TiH<sub>3</sub>I + BH<sub>3</sub> → TiH<sub>4</sub> + BH<sub>2</sub>I (gas-phase ligand exchange) by PW6B95-D3(BJ)//ωB97X-D3(BJ) (remark: not checked against measurements) → enthalpy change from reactants to products at 298 K 123.8 kJ mol⁻¹
Si, (Se<sub>Si</sub>–Bi<sub>Si</sub>) defect complex, charge 0, spin 1/2, about C3v symmetry, nucleus: Se with 3 Si at 2.42 to 2.44 Å and 1 Bi at 3.16 Å, part of the defect, 2.42 Å from the atom with the most spin by HSE06 (remark: probably depends on the cell's size; the isotropic part lacks core polarization; in a test radical the isotropic part was over 25% off the all-electron value) → isotropic part of the ⁷⁷Se hyperfine interaction 871 MHz, ⁷⁷Se anisotropic HFCC A<sub>dip</sub> (A∥ = A<sub>iso</sub> + 2A_dip) 22.3 MHz
zinc-blende SiGe (F-43m, cubic), (F<sub>i</sub>–B<sub>Ge</sub>) defect complex, an ordered alloy, charge -1, spin 1/2, about Cs symmetry, nucleus: Si with 4 Ge at 2.35 to 2.40 Å, 2.35 Å from the atom with the most spin by DD-PBE0 on HSE06 geometries (remark: this charge is never the stable one; probably depends on the cell's size; the isotropic part lacks core polarization) → isotropic hyperfine constant a(²⁹Si) -55.3 MHz, anisotropic ²⁹Si hyperfine constant b (A∥ = a + 2b) -1.33 MHz
NF3 adsorbed on bare wurtzite ZnO(10-10), coverage 0.75 per nm², reacted: split into NF (on O) and 2 × F (on Zn), 2 F-N bonds opened by RPBE-D3//r2SCAN+rVV10 (remark: not checked against measurements; other products may be lower) → reactive chemisorption energy, gas-phase reference (negative = exothermic) -2.77 eV
hexagonal La<sub>2</sub>O<sub>3</sub> (P-3m1, trigonal), C<sub>O</sub> defect, μ<sub>tot</sub>(q = 0) = 2 μB, μ<sub>tot</sub>(q = -1) = 1 μB by HSE06 (remark: the host also self-traps holes; such energies were too low in their lab check) → vertical photoluminescence energy for hole capture at charge -1 2.26 eV, vertical hole photoionization energy of the defect in charge state 0 3.75 eV
non-crystalline Ga-Zn oxide of metal composition Ga:Zn = 1:1, Zn atom (bonded to 4 O at 1.90 to 2.14 Å), defect-free quenched configuration #7 by LAK on r2SCAN geometries (remark: such values missed their lab check; a learned potential made the glass) → ⁶⁷Zn quadrupolar coupling constant C_Q -31.4 MHz
aniline adsorbed on bare GaSb(110), coverage 0.63 per nm², intact by r2SCAN+rVV10 → min. d(N–Ga), adsorbate N to surface Ga 2.16 Å, largest Δd(C-N) on adsorption 0.045 Å, largest Δd(N-H) on adsorption 0.017 Å, largest change in d(C–C) from the free to the adsorbed molecule -0.010 Å
gaseous SiMe2(OEt), name: ethoxodimethylsilicon by binary-encounter-Bethe (BEB) theory on Hartree-Fock orbitals with an ωB97M-V threshold (remark: this method missed its lab check) → peak total electron-impact ionisation cross-section 15.8 Å²
amorphous In-Ga-Zn oxide (In:Ga:Zn = 1:3:6), Zn atom (bonded to 4 O; 4.00 Å from the defect) at interstitial H (charge +1; as a hydroxyl; nearest metals Zn at 2.4 Å, Zn at 2.4 Å, Zn at 2.5 Å, Ga at 2.6 Å and Zn at 2.6 Å) by r2SCAN (remark: such values missed their lab check; a learned potential made the glass) → ⁶⁷Zn quadrupolar coupling constant C_Q -14.6 MHz, EFG tensor asymmetry 0.18
non-crystalline In-Zn oxide of metal composition In:Zn = 1:3, In atom (bonded to 5 O; to 6 O without the defect; 2.65 Å from the defect) at an O vacancy holding two H (charge +2; as one H on metal and a hydroxyl; the missing O was bonded to 3 In and 1 Zn; nearest metals Zn at 1.7 Å, In at 2.0 Å, In at 2.6 Å, In at 3.0 Å and In at 3.6 Å) by HSE06 on r2SCAN geometries (remark: such values missed their lab check, which had only other elements; a learned potential made the glass; the sign means little, as η is near 1) → C_Q (e²qQ/h) of ¹¹⁵In 201 MHz
wurtzite AlN (P63mc), Cr on Al's site, charge -1, 4 unpaired electrons, no free-carrier scattering, 1e20 defects/cm³, 300 K, relaxation-time approximation by HSE06 (partly with r2SCAN force constants) + T-matrix and Boltzmann transport (remark: the same calculation in r2SCAN missed its lab check on dopants that give free carriers; the defect's scattering is probably a little low; leaves out scattering by the defect's spin or reorientation) → frequency below which phonons carry 50% of the heat 4.2 THz, phonon mean free path Λ corresponding to a normalized cumulative thermal conductivity of 50% 120 nm
GaN, (Mg<sub>Ga</sub>–B<sub>Ga</sub>) defect complex, 0 charge state, S = 1/2, symmetry close to C1 by HSE06 → spin population summed over all B atoms 0.00 electrons, spin population summed over all Ga atoms -0.01 electrons, spin population summed over all Mg atoms 0.00 electrons, spin population summed over all N atoms 1.01 electrons